Q: What does r2SCAN+rVV10 give for orthorhombic Y<sub>6</sub>PdTe<sub>2</sub> (#62)?
A: The bulk modulus is 62 GPa.

Task: estimate the r²SCAN result for trigonal Be<sub>35</sub>ReO<sub>36</sub> (#156).
Answer: volume 7.1 Å³ per atom

Task: estimate the the study of a defect (r2SCAN, against HSE06's band edges) result for substitutional vanadium on the Ga site in tetragonal Sr<sub>3</sub>Ga<sub>2</sub>O<sub>6</sub> (#139).
Answer: defect's formation energy in mid-gap, under the growth that favours it -1.11 eV

Q: What does r²SCAN give for monoclinic Hf<sub>2</sub>TaN<sub>3</sub> (#15) (NSP calculation)?
A: The volume is 11.3 Å³ per atom.

Task: estimate the HSE06 result for tetragonal CuGa<sub>5</sub>Se<sub>8</sub> (#111).
Answer: calculated least direct gap 1.57 eV and calculated band gap with spin-orbit coupling 1.47 eV

Q: What does r²SCAN give for orthorhombic Hf<sub>3</sub>TaGa<sub>2</sub> (#42)?
A: The adsorption energy of H by r2SCAN is -1.18 eV.

Task: estimate the r²SCAN result for orthorhombic NaCaAlSi<sub>2</sub>O<sub>7</sub> (#35).
Answer: formation energy -3.10 eV per atom

Task: estimate the r2SCAN+U result for a neutral O vacancy in monoclinic La<sub>2</sub>NiTiO<sub>6</sub> (#14) (at the O-rich extreme).
Answer: formation energy 6.00 eV

Task: estimate the r²SCAN result for monoclinic Ba<sub>3</sub>PtGa<sub>2</sub> (#15).
Answer: formation energy -0.63 eV per atom

Task: estimate the r²SCAN result for the (100) surface of orthorhombic NiGeAs (#31) (NSP calculation).
Answer: surface energy 1.09 J/m²

Task: estimate the r²SCAN result for orthorhombic MgCd<sub>2</sub>MnTe<sub>4</sub> (#25).
Answer: density 4.97 g/cm³, energy above competing phases 9 meV/atom and cohesive energy 2.71 eV/atom

Task: estimate the r²SCAN result for monoclinic Sc<sub>8</sub>Sb<sub>4</sub>Te<sub>3</sub> (#12).
Answer: volume 26.4 Å³ per atom

Task: estimate the r²SCAN result for Y2CoGa8 (P4/mmm).
Answer: shear modulus 54 GPa and Young's modulus 134 GPa

Q: What does r2SCAN+rVV10 give for TbBiSe3 (R3m)?
A: The shear modulus is 20 GPa and the Young's modulus is 51 GPa.

Q: What does HSE06 give for trigonal Ge<sub>2</sub>Te<sub>3</sub> (#162)?
A: The calculated band gap is 0.00 eV.

Task: estimate the band alignment in G0W0 (on r2SCAN's bands) result for the (01-12) surface of IrF3 (R-3c) (remark: about 0.4 eV less on a face of like energy).
Answer: ionisation energy by G0W0 at the most stable face 8.71 eV and electron affinity by G0W0 5.20 eV